Simulation summary

## monoclinic HfO2, lutetium–niobium complex (Lu_{Hf}–Nb_{Hf}), charge +1, spin 1/2, about C1 symmetry, nucleus: Lu with 7 O at 2.15 to 2.33 Å, part of the defect, 2.33 Å from the atom with the most spin
HSE results
remark: the isotropic part lacks core polarization
Fermi contact hyperfine coupling of ¹⁷⁵Lu: -22.7 MHz
anisotropic ¹⁷⁵Lu hyperfine constant b (A∥ = a + 2b): -0.86 MHz